Relaxed structures from a DFT study of these cases:
- a Si vacancy with added 2 H near the interface of pseudomorphic Si0.75Ge0.25 on Si(001)
- a Si vacancy near the interface of pseudomorphic Si0.75Ge0.25 on Si(001)

They can include metastable forms and reference structures, such as a clean host or a free molecule. Learned potentials proposed many of the starting structures, and made any amorphous part.

A periodic cell (Ge30H2Si209, net moment 2 μB), relaxed in r2SCAN:
241
Lattice="12.174 0 0 0 12.174 0 0 0 32.9198" pbc="T T T"
Si 7.916 0.592 0.695
Si 11.565 1.846 0.701
Si 3.039 3.025 0.718
Si 6.682 4.279 0.697
Ge 10.345 5.468 0.721
Si 1.83 6.677 0.716
Si 5.471 7.918 0.714
Ge 9.123 9.128 0.721
Ge 0.629 10.302 0.698
Si 4.27 11.558 0.722
Ge 0.014 0.018 2.095
Si 3.66 1.208 2.088
Ge 7.311 2.436 2.09
Si 10.97 3.626 2.112
Si 2.408 4.843 2.069
Si 6.107 6.101 2.063
Si 9.752 7.302 2.126
Si 1.231 8.473 2.114
Si 4.858 9.731 2.094
Si 8.475 10.971 2.095
Ge 4.25 5.489 3.445
Si 7.913 6.703 3.444
Si 1.865 0.603 3.474
Si 5.471 1.79 3.468
Si 9.164 3.023 3.483
Si 0.604 4.268 3.467
Si 11.582 7.888 3.482
Si 3.041 9.128 3.473
Si 6.672 10.346 3.468
Ge 10.308 11.561 3.503
Si 3.614 7.311 4.847
Si 7.297 8.51 4.798
Si 10.975 9.703 4.835
Si 2.467 10.966 4.831
Si 6.09 12.17 4.846
Si 9.722 1.237 4.899
Ge 1.212 2.427 4.875
Ge 4.871 3.619 4.883
Ge 8.534 4.871 4.859
Si 0.006 6.07 4.862
Si 7.889 0.633 6.229
Si 1.824 6.675 6.231
Ge 5.481 7.877 6.21
Ge 9.137 9.074 6.209
Ge 0.621 10.36 6.229
Si 4.263 11.607 6.207
Si 11.536 1.818 6.275
Si 3.032 3.042 6.289
Si 6.709 4.246 6.268
Si 10.383 5.458 6.257
Si 0.001 0.02 7.647
Si 3.658 1.217 7.625
Si 7.305 2.432 7.626
Si 10.96 3.643 7.643
Si 2.43 4.87 7.629
Si 6.082 6.046 7.63
Si 9.724 7.242 7.623
Si 1.21 8.491 7.588
Ge 4.883 9.778 7.605
Ge 8.54 10.969 7.619
Si 1.834 0.623 8.994
Si 5.478 1.846 8.985
Si 9.128 3.023 9.001
Si 0.615 4.258 9.006
Si 4.263 5.438 8.992
Si 7.907 6.642 8.979
Ge 11.557 7.908 9.006
Ge 3.007 9.136 9.004
Si 6.712 10.347 9.004
Si 10.377 11.568 9.028
Ge 6.119 0.018 10.379
Si 9.734 1.206 10.373
Si 1.253 2.445 10.364
Si 4.868 3.639 10.385
Si 8.49 4.837 10.357
Si 0.027 6.069 10.388
Ge 3.66 7.261 10.41
Ge 7.316 8.496 10.379
Si 10.954 9.754 10.413
Si 2.379 10.978 10.376
Ge 10.323 5.5 11.738
Si 7.953 0.618 11.79
Ge 11.591 1.79 11.752
Si 3.046 3.049 11.761
Si 6.691 4.249 11.753
Si 1.81 6.666 11.795
Si 5.5 7.867 11.794
Si 9.139 9.152 11.781
Si 0.608 10.336 11.771
Ge 4.222 11.572 11.762
Si 3.614 1.235 13.146
Si 7.322 2.445 13.126
Si 9.7 7.328 13.142
Si 1.24 8.518 13.126
Ge 10.958 3.653 13.181
Si 2.446 4.858 13.153
Si 6.098 6.055 13.156
Ge 4.88 9.706 13.18
Si 8.533 10.962 13.157
Si 0.011 12.126 13.167
Si 1.831 0.571 14.516
Ge 5.478 1.823 14.524
Si 9.093 3.06 14.536
Si 0.646 4.255 14.53
Si 4.268 5.469 14.523
Si 7.908 6.693 14.526
Ge 11.556 7.938 14.511
Si 3.021 9.1 14.549
Si 6.729 10.351 14.547
Si 10.356 11.544 14.526
Ge 9.722 1.213 15.912
Ge 1.229 2.411 15.92
Si 4.869 3.671 15.918
Si 8.508 4.875 15.903
Ge 0.015 6.072 15.937
Si 3.663 7.286 15.898
Si 7.313 8.517 15.897
Si 10.952 9.756 15.931
Si 2.439 10.941 15.896
Si 6.09 12.148 15.919
Si 7.883 0.59 17.305
Si 11.558 1.821 17.317
Si 3.074 3.044 17.3
Si 6.691 4.264 17.275
Si 10.318 5.448 17.29
Si 1.874 6.689 17.301
Si 5.485 7.911 17.261
Si 9.124 9.127 17.277
Si 0.618 10.361 17.272
Si 4.261 11.551 17.268
Si 3.666 1.204 18.642
Si 7.294 2.434 18.643
Si 6.046 6.075 18.635
Si 9.624 7.259 18.616
Si 1.341 8.563 18.611
Si 4.911 9.743 18.632
Si 10.939 3.643 18.663
Si 2.432 4.856 18.662
Si 8.529 10.947 18.653
Si 0.011 12.167 18.656
H 10.704 7.606 19.581
H 0.261 8.196 19.568
Si 1.84 0.6 20.007
Si 5.48 1.819 20.013
Si 9.114 3.037 20.015
Si 0.599 4.254 20.009
Si 4.247 5.465 20.018
Si 7.844 6.674 20.008
Si 3.115 9.148 20.009
Si 6.714 10.345 20.013
Si 10.356 11.557 20.007
Si 9.735 1.212 21.368
Si 1.22 2.423 21.365
Si 4.87 3.643 21.375
Si 8.504 4.865 21.368
Si 0.023 6.008 21.433
Si 3.66 7.302 21.37
Si 7.294 8.513 21.373
Si 10.934 9.803 21.432
Si 2.453 10.953 21.369
Si 6.092 12.168 21.372
Si 7.917 0.595 22.734
Si 11.565 1.819 22.724
Si 3.04 3.042 22.731
Si 6.693 4.249 22.739
Si 10.332 5.473 22.728
Si 1.832 6.703 22.731
Si 5.477 7.906 22.742
Si 9.124 9.112 22.733
Si 0.624 10.34 22.728
Si 4.266 11.565 22.738
Si 3.652 1.217 24.095
Si 7.306 2.421 24.096
Si 10.95 3.642 24.09
Si 2.44 4.869 24.093
Si 6.089 6.078 24.099
Si 9.739 7.294 24.097
Si 1.217 8.519 24.097
Si 4.868 9.735 24.098
Si 8.517 10.943 24.098
Si 0.006 12.171 24.091
Si 0.606 4.261 25.445
Si 10.351 11.554 25.448
Si 1.827 0.61 25.456
Si 5.478 1.819 25.456
Si 9.13 3.028 25.458
Si 4.265 5.47 25.459
Si 7.915 6.685 25.458
Si 11.565 7.906 25.455
Si 3.042 9.128 25.457
Si 6.691 10.34 25.462
Si 9.741 1.204 26.818
Si 1.217 2.438 26.814
Si 4.873 3.644 26.818
Si 8.521 4.856 26.817
Si -0.001 6.081 26.816
Si 3.652 7.299 26.813
Si 7.306 8.512 26.817
Si 10.958 9.732 26.816
Si 2.434 10.956 26.815
Si 6.082 12.167 26.82
Si 7.91 0.598 28.177
Si 11.568 1.823 28.176
Si 3.046 3.041 28.176
Si 6.695 4.249 28.18
Si 10.346 5.466 28.176
Si 1.827 6.691 28.174
Si 5.479 7.903 28.173
Si 9.131 9.125 28.177
Si 0.611 10.343 28.174
Si 4.257 11.561 28.181
Si 3.651 1.216 29.541
Si 7.301 2.423 29.541
Si 10.957 3.645 29.544
Si 2.438 4.868 29.536
Si 6.08 6.077 29.536
Si 9.735 7.293 29.532
Si 1.221 8.518 29.535
Si 4.872 9.728 29.531
Si 8.521 10.951 29.54
Si 0.006 12.169 29.535
Si 1.828 0.603 30.902
Si 5.475 1.82 30.909
Si 9.126 3.032 30.9
Si 0.616 4.257 30.898
Si 4.257 5.473 30.906
Si 7.904 6.689 30.891
Si 11.564 7.901 30.885
Si 3.054 9.118 30.896
Si 6.692 10.341 30.896
Si 10.352 11.566 30.892
Si 8.497 4.859 32.246
Si 10.954 9.728 32.228
Si 2.473 10.953 32.248
Si 9.744 1.211 32.267
Si 1.22 2.431 32.263
Si 4.858 3.646 32.271
Si 0.02 6.09 32.253
Si 3.651 7.297 32.274
Si 7.277 8.508 32.25
Si 6.087 12.164 32.266

A periodic cell (Ge30H2Si209, charge -1, net moment 1 μB), relaxed in r2SCAN:
241
Lattice="12.174 0 0 0 12.174 0 0 0 32.9198" pbc="T T T"
Si 7.918 0.601 0.69
Si 11.566 1.855 0.697
Si 3.041 3.034 0.714
Si 6.684 4.289 0.693
Ge 10.348 5.477 0.718
Si 1.834 6.686 0.712
Si 5.475 7.928 0.708
Ge 9.126 9.137 0.715
Ge 0.633 10.31 0.692
Si 4.273 11.567 0.717
Ge 0.015 0.025 2.091
Si 3.661 1.215 2.084
Ge 7.311 2.444 2.086
Si 10.969 3.633 2.11
Si 2.409 4.851 2.066
Si 6.108 6.109 2.059
Si 9.752 7.31 2.123
Si 1.232 8.48 2.111
Si 4.859 9.739 2.091
Si 8.475 10.978 2.091
Ge 4.251 5.494 3.443
Si 7.913 6.708 3.443
Si 1.865 0.607 3.472
Si 5.471 1.795 3.466
Si 9.163 3.028 3.482
Si 0.605 4.272 3.465
Si 11.582 7.892 3.48
Si 3.042 9.133 3.47
Si 6.673 10.35 3.466
Ge 10.309 11.565 3.501
Si 6.088 -0.001 4.845
Si 3.612 7.314 4.847
Si 7.295 8.512 4.798
Si 10.972 9.706 4.835
Si 2.466 10.969 4.83
Si 9.72 1.24 4.898
Ge 1.21 2.43 4.874
Ge 4.869 3.622 4.883
Ge 8.531 4.874 4.86
Si 0.004 6.073 4.862
Si 7.888 0.633 6.23
Si 1.822 6.675 6.231
Ge 5.479 7.876 6.212
Ge 9.135 9.074 6.21
Ge 0.619 10.36 6.229
Si 4.261 11.607 6.207
Si 11.534 1.819 6.275
Si 3.03 3.042 6.29
Si 6.707 4.246 6.27
Si 10.381 5.459 6.259
Si 12.171 0.019 7.647
Si 3.654 1.215 7.627
Si 7.302 2.43 7.628
Si 10.957 3.642 7.645
Si 2.426 4.868 7.631
Si 6.077 6.044 7.634
Si 9.719 7.241 7.627
Si 1.206 8.49 7.59
Ge 4.878 9.775 7.606
Ge 8.535 10.967 7.622
Si 1.829 0.619 8.995
Si 5.475 1.84 8.989
Si 9.126 3.019 9.004
Si 0.611 4.255 9.011
Si 4.258 5.432 8.998
Si 7.901 6.639 8.985
Ge 11.552 7.904 9.01
Ge 3.002 9.132 9.007
Si 6.706 10.341 9.007
Si 10.374 11.564 9.03
Ge 6.111 0.008 10.384
Si 9.731 1.199 10.376
Si 1.249 2.439 10.369
Si 4.86 3.628 10.392
Si 8.485 4.831 10.362
Si 0.02 6.064 10.394
Ge 3.651 7.255 10.415
Ge 7.308 8.492 10.387
Si 10.948 9.749 10.418
Si 2.369 10.974 10.379
Ge 10.316 5.493 11.746
Si 7.95 0.603 11.79
Ge 11.589 1.781 11.758
Si 3.039 3.033 11.773
Si 6.684 4.239 11.756
Si 1.803 6.66 11.803
Si 5.488 7.862 11.803
Si 9.133 9.144 11.788
Si 0.602 10.326 11.779
Ge 4.21 11.565 11.767
Si 7.312 2.425 13.121
Si 1.229 8.508 13.138
Si 3.597 1.215 13.167
Ge 10.955 3.643 13.187
Si 2.442 4.847 13.157
Si 6.088 6.045 13.158
Si 9.695 7.322 13.151
Ge 4.856 9.7 13.188
Si 8.53 10.952 13.168
Si 0.006 12.117 13.177
Si 1.818 0.532 14.549
Ge 5.471 1.81 14.528
Si 9.082 3.038 14.527
Si 0.645 4.244 14.537
Si 4.259 5.464 14.53
Si 7.895 6.687 14.528
Ge 11.547 7.925 14.528
Si 6.71 10.348 14.542
Si 10.359 11.528 14.541
Si 3.004 9.089 14.573
Ge 9.719 1.202 15.919
Ge 1.226 2.396 15.924
Si 4.866 3.661 15.918
Si 8.496 4.851 15.884
Ge 0.027 6.059 15.948
Si 3.638 7.27 15.916
Si 7.281 8.517 15.89
Si 6.071 12.134 15.93
Si 10.958 9.746 15.957
Si 2.386 10.892 15.958
Si 9.094 9.13 17.25
Si 7.873 0.582 17.307
Si 11.561 1.801 17.327
Si 3.078 3.028 17.299
Si 6.688 4.263 17.276
Si 10.305 5.416 17.256
Si 1.859 6.704 17.346
Si 5.463 7.908 17.267
Si 4.238 11.527 17.28
Si 0.602 10.223 17.391
Si 9.617 7.247 18.541
Si 3.661 1.192 18.645
Si 7.297 2.436 18.644
Si 2.44 4.839 18.648
Si 6.058 6.082 18.64
Si 10.961 3.643 18.665
Si 4.856 9.719 18.655
Si 8.514 10.94 18.658
Si 0.008 12.132 18.657
Si 1.131 8.365 18.827
H 10.809 7.587 19.348
Si 1.83 0.6 20.011
Si 5.478 1.824 20.01
Si 9.119 3.065 20.008
Si 0.612 4.292 20.022
Si 4.249 5.474 20.012
Si 7.872 6.696 19.999
Si 3.023 9.1 20
Si 6.685 10.345 20.009
Si 10.332 11.605 20.014
H 11.357 8.725 20.638
Si 0.076 6.256 21.187
Si 6.093 0.003 21.37
Si 9.732 1.252 21.371
Si 1.226 2.444 21.351
Si 4.885 3.658 21.369
Si 8.549 4.902 21.364
Si 3.672 7.309 21.382
Si 7.312 8.533 21.37
Si 2.445 10.944 21.361
Si 10.926 9.872 21.467
Si 10.449 5.563 22.614
Si 7.915 0.621 22.733
Si 11.574 1.856 22.722
Si 3.048 3.058 22.722
Si 6.72 4.276 22.723
Si 1.819 6.696 22.693
Si 5.495 7.917 22.733
Si 4.262 11.571 22.725
Si 9.113 9.158 22.76
Si 0.629 10.395 22.762
Si 10.968 3.72 24.035
Si 0.013 0.043 24.107
Si 3.658 1.232 24.083
Si 7.315 2.451 24.089
Si 2.445 4.893 24.077
Si 6.104 6.093 24.092
Si 9.765 7.306 24.059
Si 1.227 8.525 24.072
Si 4.877 9.747 24.088
Si 8.51 10.98 24.111
Si 5.485 1.839 25.445
Si 9.157 3.071 25.422
Si 0.615 4.282 25.43
Si 4.271 5.486 25.444
Si 7.941 6.699 25.434
Si 11.574 7.928 25.437
Si 3.045 9.139 25.44
Si 1.838 0.639 25.461
Si 6.689 10.363 25.463
Si 10.355 11.585 25.453
Si 6.084 0.016 26.816
Si 9.748 1.244 26.803
Si 1.223 2.465 26.81
Si 4.878 3.664 26.808
Si 8.532 4.875 26.804
Si 0.007 6.101 26.802
Si 3.661 7.314 26.801
Si 7.32 8.525 26.799
Si 10.965 9.75 26.805
Si 2.441 10.969 26.803
Si 7.919 0.625 28.164
Si 11.574 1.843 28.17
Si 3.052 3.062 28.171
Si 6.705 4.265 28.168
Si 10.356 5.484 28.165
Si 1.834 6.708 28.163
Si 5.49 7.916 28.158
Si 9.139 9.141 28.166
Si 0.617 10.359 28.165
Si 4.26 11.577 28.174
Si 0.009 0.011 29.526
Si 3.652 1.232 29.535
Si 7.306 2.441 29.535
Si 10.962 3.664 29.539
Si 2.443 4.886 29.531
Si 6.087 6.09 29.526
Si 9.741 7.308 29.523
Si 1.227 8.533 29.526
Si 4.88 9.741 29.519
Si 8.527 10.97 29.526
Si 1.83 0.616 30.896
Si 5.478 1.833 30.901
Si 9.131 3.046 30.895
Si 0.622 4.271 30.894
Si 4.264 5.487 30.899
Si 7.91 6.702 30.883
Si 11.57 7.914 30.877
Si 3.061 9.131 30.887
Si 6.698 10.356 30.886
Si 10.357 11.579 30.884
Si 8.499 4.871 32.241
Si 0.023 6.102 32.248
Si 7.28 8.52 32.242
Si 10.957 9.74 32.221
Si 2.477 10.964 32.241
Si 6.09 0.001 32.259
Si 9.746 1.222 32.261
Si 1.222 2.442 32.258
Si 4.86 3.658 32.266
Si 3.655 7.309 32.268

A periodic cell (Ge30H2Si209, charge +1, net moment 1 μB), relaxed in r2SCAN:
241
Lattice="12.174 0 0 0 12.174 0 0 0 32.9198" pbc="T T T"
Si 7.915 0.589 0.699
Si 11.563 1.844 0.704
Si 3.038 3.023 0.721
Si 6.68 4.277 0.7
Ge 10.343 5.465 0.724
Si 1.828 6.674 0.718
Si 5.468 7.914 0.717
Ge 9.12 9.125 0.724
Ge 0.628 10.299 0.702
Si 4.268 11.555 0.726
Ge 0.014 0.018 2.097
Si 3.66 1.208 2.09
Ge 7.311 2.436 2.092
Si 10.97 3.626 2.115
Si 2.408 4.843 2.071
Si 6.107 6.1 2.066
Si 9.752 7.301 2.128
Si 1.232 8.472 2.117
Si 4.858 9.73 2.096
Si 8.475 10.97 2.097
Ge 4.251 5.491 3.447
Si 7.913 6.704 3.446
Si 1.866 0.604 3.476
Si 5.471 1.792 3.469
Si 9.165 3.024 3.484
Si 0.605 4.269 3.468
Si 11.583 7.889 3.483
Si 3.042 9.13 3.474
Si 6.673 10.347 3.469
Ge 10.309 11.562 3.504
Si 6.092 -0.001 4.846
Si 3.616 7.316 4.848
Si 7.3 8.514 4.798
Si 10.977 9.706 4.836
Si 2.469 10.97 4.832
Si 9.724 1.24 4.899
Ge 1.214 2.431 4.875
Ge 4.872 3.623 4.882
Ge 8.536 4.874 4.859
Si 0.008 6.074 4.863
Si 7.892 0.638 6.228
Si 1.827 6.682 6.231
Ge 5.485 7.884 6.21
Ge 9.14 9.079 6.208
Ge 0.624 10.366 6.229
Si 4.266 11.613 6.207
Si 11.54 1.824 6.274
Si 3.035 3.048 6.288
Si 6.711 4.251 6.266
Si 10.386 5.463 6.255
Si 0.005 0.028 7.646
Si 3.662 1.225 7.623
Si 7.309 2.44 7.623
Si 10.963 3.651 7.64
Si 2.434 4.878 7.627
Si 6.087 6.055 7.626
Si 9.729 7.249 7.621
Si 1.215 8.499 7.588
Ge 4.888 9.787 7.604
Ge 8.545 10.976 7.617
Si 1.839 0.632 8.992
Si 5.483 1.857 8.982
Si 9.132 3.033 8.997
Si 0.619 4.269 9.002
Si 4.27 5.45 8.988
Si 7.912 6.651 8.975
Ge 11.562 7.917 9.004
Ge 3.014 9.146 9.002
Si 6.718 10.358 9.003
Si 10.381 11.577 9.025
Ge 6.126 0.033 10.377
Si 9.737 1.217 10.368
Si 1.259 2.458 10.359
Si 4.877 3.653 10.379
Si 8.496 4.847 10.353
Si 0.033 6.08 10.384
Ge 3.667 7.272 10.407
Ge 7.323 8.506 10.373
Si 10.96 9.764 10.41
Si 2.385 10.99 10.374
Ge 11.596 1.803 11.742
Ge 10.329 5.513 11.733
Si 7.958 0.637 11.788
Si 3.055 3.068 11.751
Si 6.7 4.262 11.752
Si 1.818 6.678 11.79
Si 5.51 7.878 11.79
Si 9.143 9.165 11.775
Si 0.615 10.348 11.767
Ge 4.23 11.587 11.758
Si 3.626 1.259 13.134
Si 7.33 2.465 13.131
Si 2.456 4.872 13.149
Si 9.707 7.342 13.134
Si 1.25 8.531 13.12
Si 8.535 10.978 13.147
Ge 10.964 3.665 13.172
Si 6.107 6.068 13.154
Ge 4.887 9.716 13.171
Si 0.018 12.145 13.157
Si 1.842 0.6 14.495
Ge 5.483 1.841 14.524
Si 9.108 3.082 14.541
Si 0.654 4.263 14.519
Si 4.279 5.482 14.522
Si 7.922 6.71 14.528
Ge 11.562 7.953 14.5
Si 3.033 9.113 14.543
Si 6.735 10.371 14.542
Si 10.357 11.567 14.508
Ge 9.725 1.227 15.908
Ge 1.237 2.427 15.916
Si 4.878 3.689 15.923
Si 8.519 4.903 15.915
Ge 0.031 6.085 15.917
Si 3.675 7.299 15.895
Si 7.31 8.531 15.892
Si 10.962 9.784 15.905
Si 2.459 10.975 15.862
Si 6.089 12.162 15.916
Si 0.637 10.408 17.218
Si 7.881 0.608 17.295
Si 11.561 1.838 17.309
Si 3.079 3.061 17.302
Si 6.708 4.28 17.285
Si 10.361 5.474 17.31
Si 1.882 6.701 17.289
Si 5.495 7.924 17.269
Si 9.14 9.168 17.266
Si 4.259 11.564 17.265
Si 1.289 8.595 18.543
Si 0.012 0.006 18.642
Si 3.663 1.216 18.642
Si 7.294 2.442 18.647
Si 6.081 6.096 18.642
Si 9.585 7.289 18.558
Si 4.868 9.741 18.634
Si 8.498 10.963 18.648
Si 10.948 3.651 18.672
Si 2.441 4.876 18.665
H 0.061 8.28 19.323
Si 1.834 0.607 20.005
Si 5.477 1.822 20.014
Si 9.117 3.035 20.015
Si 0.611 4.248 20.019
Si 4.266 5.475 20.024
Si 7.902 6.692 20.047
Si 3.05 9.133 20.005
Si 6.684 10.342 20.01
Si 10.343 11.566 19.979
H 11.664 7.143 20.666
Si 9.729 1.209 21.377
Si 1.218 2.421 21.375
Si 4.863 3.642 21.379
Si 8.514 4.85 21.39
Si 3.633 7.298 21.37
Si 7.271 8.521 21.383
Si 2.436 10.953 21.363
Si 6.079 12.167 21.373
Si 12.158 5.99 21.467
Si 10.876 9.849 21.452
Si 7.908 0.585 22.734
Si 11.563 1.8 22.731
Si 3.039 3.031 22.739
Si 6.686 4.243 22.743
Si 5.455 7.899 22.744
Si 0.617 10.309 22.718
Si 4.255 11.554 22.737
Si 10.322 5.416 22.789
Si 1.827 6.677 22.753
Si 9.102 9.092 22.75
Si 3.645 1.204 24.098
Si 7.299 2.413 24.1
Si 10.942 3.6 24.131
Si 2.433 4.85 24.108
Si 6.076 6.072 24.101
Si 9.732 7.274 24.114
Si 1.207 8.5 24.106
Si 4.856 9.728 24.1
Si 8.508 10.943 24.11
Si 12.162 12.148 24.09
Si 1.82 0.588 25.454
Si 5.472 1.806 25.459
Si 9.116 3.004 25.478
Si 0.604 4.24 25.465
Si 4.258 5.46 25.466
Si 7.901 6.676 25.466
Si 11.557 7.894 25.467
Si 3.035 9.118 25.462
Si 6.681 10.328 25.466
Si 10.344 11.539 25.46
Si 9.731 1.187 26.836
Si 1.211 2.415 26.822
Si 4.867 3.633 26.822
Si 8.512 4.846 26.824
Si 12.167 6.067 26.826
Si 3.645 7.29 26.818
Si 7.297 8.504 26.825
Si 10.951 9.72 26.827
Si 2.428 10.944 26.822
Si 6.077 12.159 26.825
Si 7.902 0.583 28.189
Si 11.563 1.809 28.186
Si 3.042 3.024 28.18
Si 6.688 4.239 28.186
Si 10.339 5.456 28.182
Si 1.823 6.682 28.18
Si 5.471 7.894 28.179
Si 9.124 9.115 28.185
Si 0.606 10.333 28.182
Si 4.252 11.551 28.186
Si 3.649 1.206 29.548
Si 7.296 2.415 29.547
Si 10.952 3.637 29.549
Si 2.433 4.856 29.538
Si 6.075 6.069 29.541
Si 9.73 7.285 29.539
Si 1.217 8.509 29.542
Si 4.867 9.721 29.537
Si 0.002 12.159 29.544
Si 8.515 10.94 29.551
Si 1.825 0.596 30.908
Si 5.472 1.813 30.915
Si 9.123 3.025 30.905
Si 0.613 4.25 30.902
Si 4.253 5.464 30.909
Si 7.899 6.682 30.896
Si 11.56 7.894 30.89
Si 3.05 9.112 30.901
Si 6.686 10.333 30.904
Si 10.349 11.559 30.9
Si 8.495 4.854 32.25
Si 10.952 9.723 32.234
Si 9.742 1.206 32.272
Si 1.219 2.426 32.267
Si 4.856 3.642 32.275
Si 0.017 6.085 32.256
Si 3.648 7.291 32.276
Si 7.274 8.502 32.256
Si 2.471 10.948 32.253
Si 6.085 12.159 32.272
